First-principles data

[DFT (r2SCAN)] rhombohedral Zn8Au7Ag12Rh (space group #160): density = 11.94 g/cm³, energy above competing phases = 110 meV/atom, cohesive energy = 2.76 eV/atom, states at Fermi level = 0.29 per eV per atom
[r²SCAN+rVV10] rhombohedral Cd2Ba3As2S2 (space group #166), neutral S monovacancy, S-rich: formation energy = 4.95 eV
[DD-r²SCANH with spin-orbit coupling] orthorhombic ZnYKTe3 (space group #63): excess of the least direct gap over the band gap by DD-r2SCANH = 0.06 eV
[DFT (r2SCAN)] orthorhombic ZnEr3N (space group #62) (remark: 4f moments left out): magnetic moment = 0.00 μB/atom
[DFT (r2SCAN)] monoclinic Al3Cd2Be12Au16Cu2Ir10 (space group #8): magnetic moment = 0.00 μB/atom
[r²SCAN+U+rVV10] Cu3TaO4 (space group C2/c), (100) surface: ionization potential = 5.47 eV
[BEEF-vdW] RHO-type zeolite SiO2 (remark: with most of the surface rearranged): mean surface energy of the equilibrium shape = 0.50 J/m², share of the equilibrium shape on its main form of face = 100 %, flatness of the equilibrium shape = 1, elongation of the equilibrium shape = 1, sphericity of the equilibrium shape = 0.85, formation energy of a 5 nm particle = -2.649 eV per atom [lab value: SiO2 (phase not stated): mean surface energy 0.287 J/m² (surface free energy in vacuo)]
[r²SCAN+rVV10] tetragonal Ca4SiTe2 (space group #122): density = 3.66 g/cm³, energy above competing phases = 54 meV/atom, cohesive energy = 3.95 eV/atom
[HSEsol] orthorhombic Sc2SiO5 (space group #58): volume = 13.3 Å³/atom
[DFT (r2SCAN)] tetragonal La3Si6N11 (space group #100): density = 4.87 g/cm³, energy above competing phases = -29 meV/atom, cohesive energy = 6.15 eV/atom
[DFT (r2SCAN)] BaBe13 (space group P-3): formation energy = 0.04 eV/atom
[r²SCAN+rVV10] orthorhombic Sn2PdCaO6 (space group #65), (021) surface: ionization potential = 4.88 eV
[r²SCAN+rVV10] monoclinic SnGe2F8 (space group #14): magnetic moment = 0.00 μB/atom
[DFT (r2SCAN)] triclinic V2Cr2Tl3KCl10F2 (space group #1): volume = 24.6 Å³/atom
[BEEF-vdW against the same mixture relaxed again] rhombohedral Be15Pd2Nb2 (space group #166), compare: mixture: energy in BEEF-vdW above the mixture of its competing phases = 60 meV per atom
[hybrid DFT (HSE06)] tetragonal VInMg2N4 (space group #121): calculated band gap = 2.56 eV
[hybrid DFT (HSE06)] Pb8Zr6TaMoO24 (space group R3): calculated band gap = 1.94 eV
[DFT (r2SCAN)] tetragonal Ag3Po2 (space group #113): bulk modulus = 36 GPa
[DFT (r2SCAN)] triclinic Cr8PdPb7O32 (space group #1): volume = 14.9 Å³/atom
[r²SCAN+rVV10] Sr3Cd2As2Se2 (space group Pnnm): volume = 28.1 Å³/atom
[r²SCAN+rVV10] rhombohedral Mo7Bi8Se14S12 (space group #146): density = 6.26 g/cm³, energy above competing phases = 16 meV/atom, cohesive energy = 4.01 eV/atom
[HSEsol] tetragonal La2Lu10Mg9Ga4Ge5Ta2O48 (space group #82): formation energy = -2.93 eV/atom
[r²SCAN+rVV10] triclinic SnTiO2F4 (space group #2), (001) surface: semilocal ionisation energy = 10.22 eV, semilocal electron affinity = 6.20 eV
[RPA, on RPBE's structures] TiNi3-type Pd3Th (space group #194), (0001) surface, sites: 2: adsorption energy of CO in the RPA = -0.45 eV